DFT results

[PBEsol ΔSCF on r2SCAN+rVV10 geometries] Si(100)-(2×1) with two Br atoms per dimer, one at each end, surface Br atom (bonded to Ga of the adsorbate; 2.7 Å above the adsorbate-free surface's top heavy atom) beside reacted GaMe3 (split into C2H6BrGa (with Br from the slab, with no bond to the surface) and CH3 (on Si)), surface coverage 0.85 nm⁻² (remark: its lab check passed, but had no case like this; other products may be lower): EB(Br 3d5/2) (adsorbate-free surface E_vac = 0, calibrated to one experimental line) = 74.04 eV
[r2SCAN ΔSCF on r2SCAN+rVV10 geometries] hydroxylated hexagonal La2O3(0001), with 10.0 OH per nm², Br atom (bonded to 2 La of the surface; accepting 2 H bonds from O) of reacted HBr (split into Br (on La) and H (on O)), coverage 0.83 per nm² (remark: its lab check passed, but had no case like this; one of several forms of this termination; the surface is metastable, as it has a lower form; other products may be lower; a little less sure, as it converged slowly): EB(Br 3d5/2) (adsorbate-free surface E_vac = 0, calibrated to one experimental line) = 72.14 eV
[r2SCAN ΔSCF on r2SCAN+rVV10 geometries] clean Co(0001) surface, Br atom (bonded to Hf, and to 3 Co of the surface; one of 2 alike) of intact adsorbed HfBr4, surface coverage 1.19 nm⁻² (remark: its lab check passed, but had no case like this): binding energy of the Br 3d5/2 photoemission line (zero at the Fermi level, calibrated using one measured line) = 69.42 eV
[r2SCAN ΔSCF on r2SCAN+rVV10 geometries] α-cristobalite SiO2(101) surface with 4.9 single silanol groups per nm², Br atom (in Br2Sb; bonded to Sb; one of 2 alike) of the adsorbed product of the step O-H* + SbBr3 → O-SbBr2* + HBr, surface coverage 0.61 nm⁻² (remark: its lab check passed, but had no case like this; the product may have lower forms; less sure, as electrons probably drifted into a level that the hole pulls down): EB(Br 3d5/2) (adsorbate-free surface E_vac = 0, calibrated to one experimental line) = 74.89 eV
[r2SCAN ΔSCF on r2SCAN+rVV10 geometries] am-HfO2 with a surface OH concentration of 6.7 per nm², Br atom (bonded to Si, and to Hf of the surface) of intact adsorbed SiBr4, surface coverage 0.84 nm⁻² (remark: its lab check passed, but had no case like this; one small patch, and a learned potential made the glass; at best metastable, as a reacted form is lower): EB(Br 3d5/2) (adsorbate-free surface E_vac = 0, calibrated to one experimental line) = 73.19 eV